Simulation summary

amorphous SiO<sub>2</sub> slab bearing 4.1 OH per square nanometer of surface, band of the rock of CH3 bonded to N (mixed with the rock of CH3 bonded to C; the lower in wavenumber of 2 such; 3 modes per cell) at the reacting site before the step O-H* + (O)2Hf(NEtMe)2* → (O)3Hf(NEtMe)* + HNEtMe (earlier: Hf(NEtMe)4 binds at O-H and loses NEtMe as HNEtMe, then the grafted group loses NEtMe as HNEtMe to another O-H), 1.5 nm² cell
functional: rev-vdW-DF2
remark: not checked against measurements; one small patch, and a learned potential made the glass
IR intensity per cell from the dynamic dipole normal to the surface: 5.5 km/mol

H/Si(100)-(2×1) at 1 ML coverage (one H on each dimerized Si), band of the umbrella of CH3 bonded to C (2 modes per cell) at the reacting site after the step Si-H* + Hf(MeCp)2Me(OMe) → Si-Hf(MeCp)2(OMe)* + CH4, 1.2 nm² cell
functional: PBEsol
remark: not checked against measurements; the product may have lower forms; rough, from few k-points
sum of the two in-plane components of the infrared intensity per cell: 2.8 km/mol

β-Si3N4(0001) with 6.0 NH2 and 6.0 NH per nm², band of the Si-N stretch of NH2 bonded to Hf and Si (4 modes per cell) at the reacting site after the step N-H* + HfCl4 → N-HfCl3* + HCl, 1.5 nm² cell
functional: r2SCAN+rVV10
remark: not checked against measurements; the product may have lower forms
IR intensity per cell from the dynamic dipole normal to the surface: 180 km/mol